Computed values

Crystal, Space group, System, Theory, Formation energy per atom [eV atom⁻¹]
Mg₃O₂(SeO₃), Pnma, -, r2SCAN+rVV10, -2.28
GaTi₃N₄, P3m1, no spin, DFT (r2SCAN), -1.51
Cs₄SrCdTe₄, I222, -, r2SCAN+rVV10, -1.28
ScAs3Se6, P-6, -, r2SCAN+rVV10, -0.51